Computed values

* bare C54-TiSi2(001), N atom (bonded to H, C and Si, and to Si of the surface) of intact adsorbed SiH2(NHtBu)2, coverage 0.64 per nm²: PBEsol ΔSCF on r2SCAN+rVV10 geometries (remark: not checked against measurements; the thin slab distorts; the surface is metastable, as it has a lower form; at best metastable, as a reacted form is lower) core-level N 1s binding-energy shift (relative to N bonded to H, C and Si in gaseous SiH2(NHtBu)2, after adding the adsorbate-free surface's work function) -0.63 eV
* clean GaN(10-10) surface, etch step PF3(g) → F (on 1 Ga) + PF2 (on 1 Ga and 1 N), with the surface's Ga-N formed, and Ga-N parted (PF3 breaking its P-F bond), 0.99 nm² supercell: r2SCAN+rVV10 (remark: the saddle covers only a later part of the step) outward dipole moment of the cell at the TS relative to the unreacted surface -0.16 e Å
* Cu(dmap)2 adsorbed on Al/Cu-terminated η2-CuAl(001) (axes b < c < a), dmap: 1-dimethylamino-2-propoxide: optB88-vdW//rev-vdW-DF2 (remark: the same calculation in rev-vdW-DF2 missed its lab check on binding energies) Gibbs adsorption energy within the harmonic approximation at 200 °C and 10 Pa -3.70 eV, Gibbs adsorption energy within the harmonic approximation at 300 °C and 10 Pa -3.39 eV, Gibbs adsorption energy within the harmonic approximation at 400 °C and 10 Pa -3.07 eV
* the reaction Mo((CH3)3CNH)((CH3)3CN)N* → Mo((CH3)3CN)2N* + H* on Mo/N-terminated β-Mo2N(001): RPBE//rev-vdW-DF2 (remark: the program warned about an electronic state; the barrier may be far too high, as the path may not begin at the reactant's lowest pose) E$_{a}$ from the adsorbed reactant 1.42 eV
* cubic diamond (C), nitrogen on a lattice site complexed with tin on a lattice site, charge 0, spin 1/2, about Cs symmetry, nucleus: Sn with 1 N at 1.85 Å and 3 C at 1.88 to 1.92 Å, part of the defect, 2.61 Å from the atom with the most spin: PBEsol on HSE06 geometries (remark: the isotropic part lacks core polarization) ¹¹⁹Sn isotropic hyperfine parameter 59.6 MHz, ¹¹⁹Sn dipolar hyperfine coupling T (A∥ = a$_{iso}$ + 2T) 5.26 MHz
* α-quartz SiO$_{2}$ (space group #154), substitutional aluminum impurity at the silicon site complexed with a substitutional zirconium impurity at the silicon site, C1 geometry, q = 0: RPBE at r2SCAN's lattice interatomic distance d_Al–O from the defect Al, averaged over 3 adjacent O atoms 1.739 Å
* HfS$_{2}$-supported HfSSe layer (Se-Hf-S bottom to top) in the registry halfway between AbC AcB and AbC BaC, anion positions in capital letters, lowest plane first, strained to remove the lattice mismatch: rev-vdW-DF2 (remark: not checked against measurements) Δφ (electrostatic potential in vacuum, above minus below) 7.0 mV
* zircon-type ZrSiO$_{4}$, substitutional lanthanum impurity at the zirconium site complexed with an oxygen-site vacancy, +2 charge state, S = 1/2, symmetry close to C1: PBEsol on HSE06 geometries (remark: the defect's images may have set the spin's place) sum of La atomic spin populations 0.01 electrons, sum of O atomic spin populations 1.02 electrons, sum of Si atomic spin populations -0.01 electrons, sum of Zr atomic spin populations -0.02 electrons
* monoclinic HfO2 (space group P21/c), Ca on Hf's site next to interstitial F, net spin 1 μB at charge -2 and 0 μB at charge -3, in a metastable form at charge -2: HSE06 (remark: one charge is never the lowest (negative U)) transition level ε(2−/3−) measured from the VBM 1.84 eV, transition level ε(2−/3−) measured down from the CBM 3.88 eV
* RhSi (space group #62), sulfur interstitial migration, S kicks out Si and takes its lattice site en route: RPBE on rescaled r2SCAN geometries (remark: not checked against measurements) classical migration barrier in the [010] direction (no zero-point correction) 1.12 eV, energy barrier for [010] diffusion with zero-point vibrational energy from r2SCAN 1.08 eV
* rutile SnO$_{2}$, substitutional nitrogen impurity at the oxygen site complexed with a substitutional zinc impurity at the tin site, charge +3, C1 symmetry, local vibrational mode: the 2nd highest of 3, an asymmetric O-N-O stretch: RPBE at r2SCAN's lattice (remark: its lab check passed, but had no case like this) harmonic vibrational frequency 1124 cm⁻¹
* Mo (space group #229), cleavage along a (100) plane doped with Be at Mo sites, Γ_Be = 2.52 nm⁻² (1 per 4 primitive 2D cells), cell charge q = 0, cut between atomic planes spaced by 1.58 Å, post-cleavage state with Be on the geometry-optimized surface: r²SCAN (remark: r2SCAN probably overstates the clean faces' magnetism) QTAIM atomic charge q(Be) 0.69 e, d$_{min}$(Be-Mo) 2.473 Å, Be height above the topmost host atom -0.23 Å
* wurtzite ZnO (space group P63mc), Al on Zn's site next to Sn on Zn's site, charge +1, Cs symmetry, local vibrational mode: the 3rd highest of 7: RPBE at r2SCAN's lattice (remark: its lab check passed, but had no case like this; the structure may be metastable in r2SCAN) harmonic vibrational frequency 694 cm⁻¹
* TiN(111)/orthorhombic Hf$_{0.5}$Zr$_{0.5}$O$_{2}$/TiN(111) stack with 5.6 additional O atoms per nm², Hf atom (bonded to 6 O at 2.05 to 2.40 Å and 1 N at 2.09 Å; 2.1 Å from the defect's centre; 2.8 Å into the orthorhombic Hf0.5Zr0.5O2 from the electrode's outer plane that the polarization points towards) at an O vacancy (1.5 Å outside the electrode's outer plane that the polarization points towards) in a stack: LAK ΔSCF on r2SCAN geometries (remark: atoms' shifts narrowly missed their lab check; one small model of the interface; the oxide has a head-to-head domain wall; includes a wider rearrangement of the stack; atoms move off their sites; a final state screened by an electron from the metal, up to 1 eV under the poorly screened one; the oxide's binding energies are probably too high) offset of the solid's Fermi-referenced Hf 4f binding energy from the vacuum-referenced Hf 4f ionization energy of gaseous HfF$_{4}$ -8.49 eV
* alpha-quartz GeO$_{2}$ (space group #152), germanium-site vacancy, net spin moment: 0 μB for charge 0, 1 μB for charge -1, metastable defect configuration for charge 0: DD-r2SCAN (remark: a lower electronic state was found; it has rearranged away from the named sites; one charge is never the lowest (negative U); one vibration describes it poorly; such values missed their lab check) Huang–Rhys factor in charge state 0, starting from the geometry of charge state -1 110, 1D effective phonon energy ħΩ, charge 0, 0/-1 CCD 40 meV, 1D effective phonon energy ħΩ, charge -1, 0/-1 CCD 53 meV
* stibnite Sb2S3 (space group Pnma), Bi on S's site, on the 4c site with 3 Sb neighbours at a mean 2.75 Å, with the pure elements as reservoirs: rev-vdW-DF2 with HSE06 band edges (remark: a lower state may be missing; not checked against measurements) formation energy ΔE$_{f}$ with the Fermi level at the center of the bandgap 1.51 eV, lowest-formation-energy charge state at midgap 1 e
* bare TiN(100), Cl atom (bonded to Ti of the surface; one of 2 alike) of reacted GaCl3 (split into ClGa (on Ti) and 2 × Cl (on Ti)), coverage 0.86 per nm²: r2SCAN on r2SCAN+rVV10 geometries (remark: other products may be lower) atoms-in-molecules (AIM) charge on Cl in the ground state -0.71 e, Bader charge on core-ionised Cl, counting the hole's positive charge -0.04 e, gain in QTAIM electron population of the adsorbate due to the core hole (exaggerates the charge transfer) 0.36
* clean α-Al$_{2}$O$_{3}$(0001), surface Al atom (bonded to 3 O, and to F of the adsorbate; 0.3 Å above the adsorbate-free surface's top heavy atom; one of 3 alike) beside the adsorbed product of the step WF5* → WF4* + F* (earlier: WF6 dissociates at its bond to F), θ = 0.73 nm⁻²: HSE06 ΔSCF on r2SCAN+rVV10 geometries (remark: its lab check passed, but had no case like this; the product may have lower forms) ΔE$_{B}$(Al 2p3/2) relative to the substrate line 0.83 eV
* amorphous ternary oxide containing indium and zinc in a mole ratio of 1 to 2, O atom (neighbours Zn at 2.00 Å (which has 3 O), Zn at 2.02 Å (4 O), In at 2.11 Å (4 O), In at 2.31 Å (6 O); 2.66 Å from the defect) at an O vacancy (charge 0; the missing O was bonded to 2 In and 2 Zn; nearest metals In at 1.8 Å, Zn at 1.8 Å, Zn at 2.5 Å, In at 2.7 Å and Zn at 3.1 Å), broadening width 1 eV, energies corrected to reproduce the experimental peak in ZnO: r2SCAN with half a core hole (remark: such values missed their lab check; a learned potential made the glass) O K-edge XANES onset energy at σ = 0.25 Mb 531.22 eV, O K-edge XAS centroid (528–548 eV) 538.29 eV, location of the 1st of 2 maxima in the O K-edge absorption cross-section 535.4 eV, energy of the 2nd of 2 peaks in the O K-edge XANES 545.7 eV
* amorphous HfO$_{2}$/amorphous In$_{2}$O$_{3}$ heterostructure, In atom (bonded to 5 O at 2.08 to 2.19 Å; 2.3 Å from the defect's centre; 1.3 Å into the amorphous In2O3 from the interface) at an O vacancy (charge +2; 2.6 Å into the amorphous In2O3 from the interface) in a stack: HSE06 ΔSCF (remark: atoms' shifts narrowly missed their lab check; one small model of the interface; includes a wider rearrangement of the stack) In 3d core-level shift (CLS) referenced to the same atom in the defect-free cell 0.60 eV
* 2H-WSe$_{2}$ (space group P63/mmc) with Ru replacing 4.17% of the W atoms (6.7×10²⁰ cm⁻³), 3D bulk layered phase, charge-neutral ordered dopants, undoped r2SCAN+rVV10 cell, mm2 dopant site, no spin-orbit: TASK on r2SCAN+rVV10 geometries (remark: not checked against measurements; another form is close in energy, and other methods may prefer it) energy of the lowest VBM-derived level in the doped crystal relative to the undoped VBM -0.100 eV, share of the valence-band-edge spectral weight in the lowest split level 84 %, energy of the second-lowest VBM-derived level in the doped crystal relative to the undoped VBM 0.369 eV, spectral weight of the second-lowest sublevel of the split valence band edge 11 %
* Ca and Zr co-doped wurtzite GaN (16.7% and 16.7% of cation sites, respectively), (0001) film, ε$_{xx}$ = ε$_{yy}$ = -2%, single SQS cell (Ga$_{32}$Ca$_{8}$Zr$_{8}$N$_{48}$), lowest unconstrained switching pathway found, 48 f.u. switched: r2SCAN+rVV10 (remark: not checked against measurements) polarization switching barrier 65.5 meV per formula unit
* gaseous Ni(CO)3(py), name: tricarbonyl(pyridine)nickel: binary-encounter-Bethe (BEB) theory on G0W0 levels//ωB97X-D3(BJ) (remark: not checked against measurements) total electron ionization (EI) cross-section maximum 26.5 Å², electron energy at the ionization cross section maximum 90 eV
* atomic Al adsorbed on Al-terminated θ-CuAl2(001) precovered with 8.2 F per nm², 1.83 nm² surface supercell: rev-vdW-DF2 (remark: the surface itself rearranges; may include a further rebuilding of the surface) nearest-neighbor distance from adsorbate Al to surface Al 2.65 Å, shortest Al-Cu distance (adsorbate Al, surface Cu) 2.79 Å